Simulation summary

formula, symmetry, theory, result
Ag2MgSnTe4, I-42m, r2SCAN+rVV10, "ratio of bulk to shear moduli (K/G) 3.52; longitudinal acoustic velocity 3.29 km s⁻¹; shear wave velocity 1.49 km s⁻¹; average speed of sound 1.68 km s⁻¹; Debye temperature TD 156 K; κL,min 0.34 W/m-K"
tetragonal CoCu2Ga, "P4/mmm, #123", r2SCAN, copper 3d density of states at the Fermi energy per eV per copper atom 0.071; cobalt 3d density of states at the Fermi energy per eV per cobalt atom 0.26; gallium 4s density of states at the Fermi energy per eV per gallium atom 0.041; gallium 4p density of states at the Fermi energy per eV per gallium atom 0.32
triclinic Co3Mn3O16V2, "P1, #1", r2SCAN+U, cell volume per atom 10.0 Å^3/atom
orthorhombic BiSe3Y4, "Cmmm, #65", r2SCAN+rVV10, real part of the dielectric function at 633 nm 0.86; dielectric loss factor ε″ at 633 nm wavelength 5.7